crystal & space group & method & distance to the next valence band of its spin [eV] \\
\hline
CrVO$_{3}$ & R3c & r2SCAN+U & 0.00 \\